Simulation summary

Compound & Case & Functional & Remark & Result \\
\hline
Br2 adsorbed on bare TiN(100) & coverage 0.86 per nm², reacted: split into 2 × Br (on Ti), 1 Br-Br bond opened & r²SCAN+rVV10 & - & QTAIM net charge on the adsorbate's original atoms -1.32 e; ΔΦ$_{ads}$ 1.84 eV \\
H$_2$S/AlN(10$\bar{1}$0) adsorption system with a bare substrate & coverage 1.08 per nm², reacted: split into SH (on Al) and H (on N), 1 S-H bond opened & r²SCAN+rVV10 & - & QTAIM net charge on the adsorbate's original atoms -0.46 e; adsorbate-induced shift of the vacuum level 0.42 eV \\
HF adsorbed on bare IrO2(110) & coverage 0.83 per nm², reacted: split into F (on Ir) and H (on O), 1 F-H bond opened & r²SCAN+rVV10 & the thin slab distorts & QTAIM net charge on the adsorbate's original atoms 0.00 e; ΔΦ$_{ads}$ 0.12 eV \\
XeF$_2$/Cu$_2$O(111) adsorption system with a bare substrate & coverage 0.81 per nm², reacted: split into Xe (on Cu) and 2 × F (on Cu), 2 Xe-F bonds opened & r²SCAN+rVV10 & the gap nearly closes, so it's sensitive to the cell and method; distant slab atoms move, so it may depend on the cell's size; the surface is metastable, as it has a lower form & QTAIM net charge on the adsorbate's original atoms -1.34 e; adsorbate-induced shift of the vacuum level 0.33 eV; adsorbate magnetic moment, Hirshfeld spin analysis, magnitude 0.07 μB \\
Si$_2$H$_6$ on unpassivated, bare Ir(111) & coverage 0.98 per nm², reacted: split into Si2H2 (on Ir) and 4 × H (on Ir), 4 Si-H bonds opened & r²SCAN+rVV10 & some Bader basins are ill defined & QTAIM net charge on the adsorbate's original atoms 2.61 e \\